Computed values

In substituting for Hf in HfSnO4 (space group Pmn21) (1 in 4) was studied in DFT (r2SCAN), where its length of lattice vector a equals 3.217 angstrom, its lattice parameter b equals 9.646 angstrom, its c equals 4.815 angstrom, its mean distance between the dopant and its 6 nearest neighbours equals 2.158 angstrom and its relative change in mean atomic volume equals 1.385 %.
RhAg2F8 (space group C2/m, No. 12) was studied in DFT (LDA), where its D(E) averaged from about 0.4 eV below to about 0.4 eV above E_F equals 0.699 states/eV per atom, its near-E_F spin polarization equals -23.33 % and its max. atomic spin moment m_s equals 0.762 μ_B.
Within DFT (r2SCAN), a neutral Ni vacancy (site 1 of 2) in Ni2AuCu (space group I-4m2) (32-atom cell, from the pure elements) is found to have a formation enthalpy of 0.6 eV.
Within rVV10, a 2D form of AsP (space group P2/m, No. 10) (3-layer slab) is found to have a D(E) averaged from about 0.2 eV below to about 0.2 eV above E_F of 0.185 states/eV per atom.
Within DFT (r2SCAN), the (0 0 1) surface of Zr2Ti2N3 (space group C2/m, No. 12) (5.1 Å slab) is found to have a D(E) averaged from about 0.2 eV below to about 0.2 eV above E_F of 0.828 states/eV per atom.
In3Al6BC2 (space group C2/m, No. 12) was studied in DFT (r2SCAN), where its atomic volume equals 17 A^3/atom.
Within PET-OMAD-S (machine-learned potential), a neutral native yttrium interstitial in YCuSi (space group P63/mmc, No. 194) (24-atom cell, μ_i = μ_i(pure element)) is found to have a formation enthalpy of 2.9 eV.
Gallium incorporated on the zinc sublattice in ZnIn3AsTe4 (space group P1, No. 1) (on 1 of 4 sublattice sites) was studied in DFT (PBEsol), where its theoretical largest gap near E_F equals 0.511 eV and its theoretical occupied-unoccupied gap equals 0.000 eV.
Tellurium incorporated on the sulfur sublattice (site 5 of 5) in Mg2Pb5S5Se2 (space group Cm, No. 8) (on 1 of 15 sublattice sites) was studied in optB88-vdW (remark: doubtful: it includes the strain energy of another functional's geometry), where its substitution energy E_sub equals 1.2 eV.
Within DFT (r2SCAN), cobalt incorporated on the silver sublattice (next to 7 Ag and 3 Te) in RbAg3Te2 (space group P-1, No. 2) (on 1 of 18 sublattice sites) (remark: doubtful: the result may have an error that comes from the set-up or the analysis) is found to have a mean distance between the dopant and its 10 nearest neighbours of 3.012 angstrom.
Within r2SCAN+rVV10, cobalt incorporated on the ruthenium sublattice (14-fold site) in NbRu2RhAl2 (space group P4mm, No. 99) (on 1 of 8 sublattice sites) is found to have a substitution energy E_sub of 0.9 eV.
Within optB88-vdW, Pt3Sn4 (space group C2/m, No. 12) is found to have a D(E) averaged from about 0.2 eV below to about 0.2 eV above E_F of 0.323 states/eV per atom.
Within DFT (PBEsol), the neutral carbon vacancy in Mo5Ge3C (space group P63/mcm, No. 193) (supercell size: 36 atoms) is found to have a D(E) averaged from about 0.4 eV below to about 0.4 eV above E_F of 0.804 states/eV per atom.
Within r2SCAN+SOC, MgScNb2N4 (space group P2/m, No. 10) is found to have a D(E) averaged from about 0.4 eV below to about 0.4 eV above E_F of 0.342 states/eV per atom.
Co3C2Se2O10 (space group C2/m) was studied in DFT (r2SCAN), where its max. atomic spin moment m_s equals 2.649 μ_B.
Y3Pt2AgIn3 (space group P-62m) was studied in DFT (r2SCAN), where its D(E) averaged from about 0.2 eV below to about 0.2 eV above E_F equals 0.482 states/eV per atom.